Within DFT-LDA, the tetragonal Au8Al(101) surface (I4/mmm) (3.6 Å film) (remark: doubtful: it includes the strain energy of another functional's geometry) is found to have a surface energy γ of 1.69 J/m^2.
Within WC, the tetragonal Zr2TaGe2(100) surface (P4/mbm) (10.4 Å film) (remark: doubtful: it includes the strain energy of another functional's geometry) is found to have a surface energy γ of 2.54 J/m^2.